{"formula": "zinc blende MgSe", "case": "biaxial ε_∥ = +0.75%, (111) plane", "experiment": "unstrained MgSe (halite type, Fm-3m): refractive index = 2.48 (at 589 nm)", "xc": "G0W0+BSE", "RI at 589 nm (incl. excitons)": 2.226}
{"formula": "ordered Ga0.25Al0.75N", "sg": "P3m1", "case": "uniaxial [0001] strain of +2.4%", "xc": "HSE06+BSE", "RI at 589 nm (incl. excitons)": 2.246}
{"formula": "AlCsS2", "sg": "C2/c", "xc": "HSE06+BSE", "RI at 589 nm (incl. excitons)": 2.056}
{"formula": "SnO2", "sg": "P3_221", "experiment": "SnO2 (rutile, P42/mnm): refractive index = 2 (approximate)", "xc": "HSE06+BSE", "RI at 589 nm (incl. excitons)": 2.096}
{"formula": "ZnSrSi2N4", "sg": "I-4", "xc": "G0W0+BSE", "RI at 589 nm (incl. excitons)": 2.318}
{"formula": "Al2InScN4", "sg": "P2/m", "case": "biaxial ε_∥ = +2%, (001) plane", "xc": "HSE06+BSE", "RI at 589 nm (incl. excitons)": 2.701}
{"formula": "SrFI", "sg": "P4/nmm", "case": "in the BaFI lattice", "xc": "HSE06+BSE", "RI at 589 nm (incl. excitons)": 2.020}
{"formula": "Na3Cl2Br", "sg": "P-3m1", "xc": "HSE06+BSE", "RI at 589 nm (incl. excitons)": 1.821}
{"formula": "CdPSeS2", "sg": "C2/m", "xc": "HSE06+BSE", "RI at 589 nm (incl. excitons)": 2.719}
{"formula": "CdSeO4", "sg": "Pmn2_1", "case": "in the MgSeO4 lattice", "xc": "HSE06+BSE", "RI at 589 nm (incl. excitons)": 1.931}
{"formula": "CuAu-ordered GaAlN2", "sg": "P-4m2", "case": "at 12 GPa", "xc": "HSE06+BSE", "RI at 589 nm (incl. excitons)": 2.304}
{"formula": "Lu2O3", "sg": "Pnma", "experiment": "Lu2O3 (Ia-3): refractive index = 1.9349 (at 589 nm)", "xc": "HSE06+BSE", "RI at 589 nm (incl. excitons)": 2.131}
{"formula": "ordered Ga0.125Al0.875N", "sg": "Cmmm", "case": "biaxial ε_∥ = -1%, (001) plane", "xc": "HSE06+BSE", "RI at 589 nm (incl. excitons)": 2.340}
{"formula": "ZrBi2SrO6", "sg": "R3", "case": "external pressure of 4 GPa", "xc": "G0W0+BSE", "RI at 589 nm (incl. excitons)": 2.532}
{"formula": "scheelite-type HfGeO4", "case": "+2.4% uniaxial deformation along [100], cell otherwise fixed", "xc": "HSE06+BSE", "RI at 589 nm (incl. excitons)": 2.120}
{"formula": "MgBaSe2", "sg": "Cmcm", "xc": "G0W0+BSE", "RI at 589 nm (incl. excitons)": 2.424}
{"formula": "SrLi2GeS4", "sg": "I-42m", "xc": "HSE06+BSE", "RI at 589 nm (incl. excitons)": 2.344}
{"formula": "B1 ZnO", "experiment": "ZnO (zincite, P63mc): refractive index = 2.013 (at 589 nm)", "xc": "G0W0+BSE", "RI at 589 nm (incl. excitons)": 2.174}
{"formula": "La2NaCsO4", "sg": "P-6m2", "xc": "HSE06+BSE", "RI at 589 nm (incl. excitons)": 2.087}
{"formula": "Y2BaO4", "sg": "Cmcm", "case": "in the BaLa2O4 lattice", "xc": "G0W0+BSE", "RI at 589 nm (incl. excitons)": 2.053}
{"formula": "Al2BiLaO6", "sg": "Imm2", "case": "uniaxial [100] strain of +3%", "xc": "HSE06+BSE", "RI at 589 nm (incl. excitons)": 2.336}
{"formula": "BaSiN2", "sg": "I-42d", "case": "biaxial ε_∥ = +0.8%, (110) plane", "xc": "G0W0+BSE", "RI at 589 nm (incl. excitons)": 2.532}
{"formula": "wurtzite AlN", "sg": "P6_3mc", "case": "biaxial ε_∥ = -1.6%, (11-20) plane", "experiment": "unstrained AlN (wurtzite, P63mc): refractive index = 2.15 (300 K, infrared)", "xc": "HSE06+BSE", "RI at 589 nm (incl. excitons)": 2.197}
{"formula": "HfCdO3", "sg": "Cmcm", "case": "in the CaHfO3 lattice", "xc": "HSE06+BSE", "RI at 589 nm (incl. excitons)": 2.215}